Simulation summary

We ran HSE06 on Ga-site P (P_Ga) in zinc-blende GaAs (charge +1, spin 1/2, about C3v symmetry, nucleus: As with 1 P at 2.42 Å and 3 Ga at 2.50 Å, 3.96 Å from the atom with the most spin) (remark: rough, as it's sensitive to the k-mesh; the isotropic part lacks core polarization; in a test radical the isotropic part was over 25% off the all-electron value) and found that its ⁷⁵As hyperfine principal component A_1 (ordered by increasing magnitude) is 30.3 MHz, its ⁷⁵As principal hyperfine coupling constant of intermediate magnitude is 30.4 MHz and its largest-magnitude principal value of the ⁷⁵As hyperfine tensor is 113 MHz. We ran r2SCAN+rVV10 on a substrate-free film of 2 cation layers cut parallel to (10-10) from a wurtzite-type ZnO crystal (P63mc) (no adsorbates) (remark: not checked against measurements; the film left that phase as it relaxed, and what it became depends on the search; the k-mesh can miss a band edge) and found that its E_vac − E_VBM averaged over both surfaces is 5.89 eV, its electron affinity averaged over both surfaces is 4.23 eV and its calculated band gap E_g (counting any surface states) is 1.66 eV. We ran r2SCAN+rVV10 on the removal of one surface atom as WO3(g) on W(110) + 10.6 O/nm² (adsorbed on the bare surface) (cell area 0.85 nm²) (remark: not checked against measurements; an upper bound) and found that its lowest removal energy found among the sites, with any ligands supplied by the surface is 11.43 eV. When an adlayer of Me-amd on Ni/Si-terminated NiSi(010) (axes b < a < c) (1.16 nm² cell, Me-amd: N,N'-dimethylacetamidinate) is calculated with rev-vdW-DF2 (remark: not checked against measurements; at best metastable in rev-vdW-DF2; a forced packing, past saturation), the Ē_f per adsorbate (θ = 4.3 nm⁻², zero of energy: CH4(g), NH3(g), H2(g)) is 3.68 eV. We ran B3LYP-D4/C-PCM on the first transition state in the aqueous oxidation of the Ge-Si bond of Ge(SiH3)2(OH)-SiH3 (a cluster model of SiGe) by peracetic acid (3 further explicit waters, etchant at 1 mol/L, multistep oxidation; at this point: Si-O forms) (remark: the vibrations don't confirm a saddle) and found that its Ge–Si_LG distance (LG: leaving group) is 2.396 angstrom and its imaginary frequency magnitude is 30 cm-1. We ran r2SCAN on Ag (Fm-3m) (tensile axis ∥ [110], all other σ_ij = 0) and found that its volumetric strain at a tensile strain of 1% is 0.2 %, its volumetric strain at a tensile strain of 2.5% is 0.6 %, its volumetric strain at a tensile strain of 5% is 1.0 %, its volumetric strain at a tensile strain of 6.2% is 1.2 %, its volumetric strain at a tensile strain of 6.9% is 1.3 % and its volumetric strain at a tensile strain of 7.5% is 1.4 %. We ran DD-PBE0 on HSE06 geometries on a Hf vacancy (V_Hf) in hafnon (HfSiO4) (charge +2, spin 1, about C2 symmetry, nucleus: Si with 4 O at 1.60 to 1.70 Å, 1.7 Å from the atom with the most spin, mean of 2 alike) (remark: the state is in doubt; the isotropic part lacks core polarization) and found that its ²⁹Si isotropic hf coupling (A_xx + A_yy + A_zz)/3 is 15.9 MHz and its anisotropic part b of the silicon-29 hyperfine interaction (where A∥ = a + 2b) is -0.56 MHz. When the gas-phase ion-pair formation e⁻ + Hf(NH2)3(NMe2) → Hf(NH2)2(NMe2)⁺ + NH2⁻ + e⁻ is calculated with r2SCAN-D4//ωB97X-D3(BJ) (remark: not checked against measurements), the thermodynamic threshold (T = 0 K) is 9.44 eV. When the reaction NiO(dmap)* → NiO* + dmap* on Ni(111) (dmap: 1-dimethylamino-2-propoxide) is calculated with rev-vdW-DF2 (remark: the saddle has no imaginary mode on a rigid slab; DFT didn't follow the whole path), the transition-state Ni–O bond length for the bond being broken is 3.01 angstrom, the Q_ads^TS (Bader, net) is -1.08 e and the zero-point energy contribution to the forward activation barrier is -0.04 eV. When the C-Cr pair (C_Si–Cr_i) in Si-I (charge 0, spin 2, about Cs symmetry, nucleus: Si with 1 C at 1.94 Å, 3 Si at 2.33 to 2.48 Å and 1 Cr at 2.56 Å, 2.56 Å from the atom with the most spin, mean of 2 alike) is calculated with HSE06 (remark: the isotropic part lacks core polarization), the ²⁹Si A-tensor principal component of least magnitude is 3.57 MHz, the median-magnitude eigenvalue of A(²⁹Si) is 5.57 MHz and the silicon-29 hyperfine interaction along the principal axis of strongest coupling is 6.37 MHz. We ran B2GP-PLYP-D3(BJ)//ωB97X-D3(BJ) on the gas-phase dissociative ionization e⁻ + Si(NMe2)2(NEtMe) → Si(NMe2)2⁺ + NEtMe + 2 e⁻ (remark: not checked against measurements) and found that its thermodynamic threshold (T = 0 K) is 9.38 eV. We ran ωB97M-V/SMD//B3LYP-D4 on the intermediate in the aqueous cleavage of the Si-Si bond of Si(OH)3-SiH3 (a cluster model of silicon) by H3PO4 (3 further explicit waters, etchant at 1 mol/L, associative path; at this point: adduct) and found that its Wiberg index of the scissile Si–Si bond to the leaving group is 0.89, its IAO charge on the central Si atom is 1.51 e and its leaving Si atom charge (IAO) is 0.29 e. We ran HISS on an O vacancy near the interface of SiO2 on the polar faces of 4H-SiC (model 3) (1.7 Å into amorphous SiO2 from interface 2 (C face, (000-1), of 4H-SiC), site bonded to 2 Si) (remark: one site in one model; shallow levels aren't counted) and found that its stable charge state q for all Fermi levels in the 4H-SiC gap is 0.00 e. We ran ωB97M-V//ωB97X-D3(BJ) on the gas-phase dissociation SnH3(NEt2)⁺ → SnH2(NEt2) + H⁺ (remark: not checked against measurements) and found that its ΔE_diss(0 K) is 9.19 eV. We ran transition-state theory on ωB97M-V//r2SCAN+rVV10 on the reaction OH* + BuCCH → C6H9* + H2O (BuCCH = 1-hexyne) on amorphous Al2O3 with 7.2 OH per nm² (1.11 nm² cell, gas at 10 Pa) (remark: r2SCAN+rVV10 missed its lab check on sticking probabilities; includes a surface proton's move; one patch of a glass that a learned potential made; the slab has a lower form) and found that its log10 of the net rate per site in s⁻¹ at 150 °C, ignoring competing reactions is -11.9, its log10 of the net rate per site in s⁻¹ at 250 °C, ignoring competing reactions is -9.3, its log10 of the net rate per site in s⁻¹ at 350 °C, ignoring competing reactions is -7.5 and its log10 of the net rate per site in s⁻¹ at 450 °C, ignoring competing reactions is -6.2. When Li/B co-substituted wurtzite ZnO with cation-site fractions of 8.33% Li and 8.33% B (zero stress, one Zn40Li4B4O48 special quasirandom structure (SQS)) is calculated with r2SCAN (remark: not checked against measurements), the squared thickness-mode coupling factor k_t² is 10.2 %.